Calculated properties

compound	symmetry	theory	result
Au2(SO4)3	P-1	r²SCAN+rVV10	volume 18.0 Å³ per atom
AgTe2	Pa-3	a learned potential, harmonic, on a structure that the potential relaxed and DFT didn't	lowest optical phonon at Γ (negative if imaginary) by a learned potential 40 cm⁻¹; highest phonon at Γ without the LO shift by a learned potential 183 cm⁻¹; lowest phonon among the waves that double the cell (negative if imaginary) by a learned potential 29 cm⁻¹; most imaginary phonon (negative, or 0 if there is none) by a learned potential 0 cm⁻¹; top of the phonon spectrum by a learned potential 183 cm⁻¹; mean phonon frequency by a learned potential 92 cm⁻¹
CsLi2PS4	I-42m	G0W0@r²SCAN	least direct gap by G0W0 from r2SCAN 4.66 eV; excess of the least direct gap over the band gap by G0W0 from r2SCAN 0.11 eV
Ca3Cd2	P4/mbm	PBE	calculated band gap 0.00 eV